First-principles data

With harmonic transition-state theory on rev-vdW-DF2, we obtain for the reaction Cu(iPr-amd)* → Cu* + iPr-amd* on Al-terminated θ-CuAl2(001) (iPr-amd: N,N'-diisopropylacetamidinate) (remark: this method missed its lab check on barriers; the surface itself rearranges; the saddle has no imaginary mode on a rigid slab) a log10 of the reverse rate constant in s⁻¹ at 300 °C, per site at unit coverages of 6.5. Calculations on the reaction SiH4* → SiH3* + H* on Si-terminated C54-TiSi2(111) precovered with 10.3 Cl per nm² (1.36 nm² cell) with harmonic transition-state theory on RPBE//rev-vdW-DF2 (remark: the surface itself rearranges; the layer rearranges into a lower form than its reference; an adsorbed state may be short-lived; the layer has a lower arrangement that the search missed; counts from the reactant's rearranged layer; the top may be too high, as its layer is in a higher form than the reactant's; may include a further rebuilding of the surface) yield a log10 of the reverse rate constant in s⁻¹ at 300 °C, per site at unit coverages of 3.4. With harmonic transition-state theory on rev-vdW-DF2, we obtain for SiH3OH* dissociation into SiH3* and OH* on Ru(0001) (remark: this method missed its lab check on barriers; it probably has a faster way to split; only an estimate, as no saddle converged; a reactant or product has no intact minimum) a log10 of the reverse rate constant in s⁻¹ at 300 °C, per site at unit coverages of 6.2. Calculations on TaCl5* + AlI3* → AlClI3* + TaCl4* on Al3Ta(110) (Al termination) with harmonic transition-state theory on RPBE//rev-vdW-DF2 (remark: a bond is so stretched that an adsorbate may be little more than its pieces; the program warned about an electronic state; the path may rise further; a much lower path may exist; only an estimate, as no saddle converged; further bonds break past the saddle) yield a log10 of the reverse rate constant in s⁻¹ at 300 °C, per site at unit coverages of -1.8. With harmonic transition-state theory on rev-vdW-DF2, we obtain for the reaction AlCl2* → AlCl* + Cl* on W(110) (remark: this method missed its lab check on barriers) a log10 of the reverse rate constant in s⁻¹ at 300 °C, per site at unit coverages of 7.1. Calculations on the conversion of surface-bound Me-amd and H2O2 into surface-bound HMe-amd and OOH on rhodium (111) (HMe-amd: N,N'-dimethylacetamidine, Me-amd: N,N'-dimethylacetamidinate) with harmonic transition-state theory on optB88-vdW//rev-vdW-DF2 (remark: the same calculation in rev-vdW-DF2 missed its lab check on barriers; a bond is so stretched that an adsorbate may be little more than its pieces; further bonds break past the saddle) yield a log10 of the reverse rate constant in s⁻¹ at 300 °C, per site at unit coverages of 12.2. With harmonic transition-state theory on r2SCAN+rVV10//rev-vdW-DF2, we obtain for the reaction HiPr-amd* → iPr-amd* + H* on Al/Co-terminated CoAl(110) (HiPr-amd: N,N'-diisopropylacetamidine, iPr-amd: N,N'-diisopropylacetamidinate) (remark: the same calculation in rev-vdW-DF2 missed its lab check on barriers; the slab's lower magnetic state isn't used) a log10 of the reverse rate constant in s⁻¹ at 300 °C, per site at unit coverages of 1.0 and a log10 of the reaction probability per incident gas molecule at 300 °C of 0.0. Calculations on the reaction SiI2N(CH3)2* → SiIN(CH3)2* + I* on Si-terminated hexagonal MoSi2(10-11) with harmonic transition-state theory on r2SCAN+rVV10//rev-vdW-DF2 (remark: the same calculation in rev-vdW-DF2 missed its lab check on barriers; the surface itself rearranges) yield a log10 of the reverse rate constant in s⁻¹ at 300 °C, per site at unit coverages of 3.3. Calculations on the reaction cyclo[CH(SiI)CHCHCHCH]* → (Cp)* + SiI* on Sc/Si-terminated ScSi(010) (axes c < a < b) with harmonic transition-state theory on rev-vdW-DF2 (remark: this method missed its lab check on barriers; the program warned about an electronic state; the path may rise further; a lower path, on which other bonds change too, may exist; the barrier may be far too high, as the path may not begin at the reactant's lowest pose; only an estimate, as no saddle converged) yield a log10 of the reverse rate constant in s⁻¹ at 300 °C, per site at unit coverages of -12.1. Calculations on the reaction cyclo[CH(SiI3)CHCHCHCH]* → cyclo[CH(SiI2)CHCHCHCH]* + I* on Co/Si-terminated CoSi(100) with harmonic transition-state theory on rev-vdW-DF2 (remark: this method missed its lab check on barriers; a bond is so stretched that an adsorbate may be little more than its pieces; the barrier may be too low, as DFT didn't follow the whole path) yield a log10 of the reverse rate constant in s⁻¹ at 300 °C, per site at unit coverages of -6.4. Calculations on Ti(C2H4)(CH3)Cl2(ads) → Ti(CH3)Cl2(ads) + C2H4(ads) on γ-TiAl(110) with Al termination with harmonic transition-state theory on RPBE//rev-vdW-DF2 (remark: may include the slab's own magnetism) yield a log10 of the reverse rate constant in s⁻¹ at 300 °C, per site at unit coverages of 12.8. Calculations on the decomposition of chemisorbed or physisorbed SiCl2I to surface-bound SiClI and Cl on Ni/Si-terminated NiSi(111) with harmonic transition-state theory on RPBE//rev-vdW-DF2 (remark: the surface itself rearranges; a bond is so stretched that an adsorbate may be little more than its pieces) yield a log10 of the reverse rate constant in s⁻¹ at 300 °C, per site at unit coverages of 4.9.